Simulation summary

KNa2BS3 (Pmmn, orthorhombic) by r2SCAN+rVV10 shifted to the HSE06 gap => refractive index at 589 nm for light polarized along a 1.97, RI at 589 nm (along b) 1.76, refractive index n in the crystallographic c direction at λ = 589 nm 2.00
Bi25FeO39 (P1, triclinic) by r2SCAN+U => C45 -10.2 GPa, C46 0.1 GPa, C56 -1.1 GPa